r²SCAN gives an O atom (bonded to 1 In, 2 Ga and 1 Zn; 3.66 Å from the defect) at interstitial H (charge -1; as H on metal; nearest metals Zn at 1.6 Å, Zn at 2.0 Å, Zn at 2.6 Å, Ga at 3.1 Å and Ga at 3.2 Å) in underdense amorphous InGaZnO₄ of density 5.53 g/cm³ (remark: such values missed their lab check; a learned potential made the glass; usually not the lowest form at this charge; the sign means little, as η is near 1) a quadrupole coupling C_Q of ¹⁷O of -2.94 MHz and a field-gradient asymmetry η of 0.90.